When LaMn2SiGeC (P4mm) is calculated with PBEsol (remark: without LO-TO splitting), the highest-frequency Γ mode without LO–TO splitting is 489 cm-1.
When InAl3NSb3 (R3m) is calculated with SevenNet-l3i5 (machine-learned potential) (remark: without LO-TO splitting), the highest-frequency Γ mode without LO–TO splitting is 651 cm-1.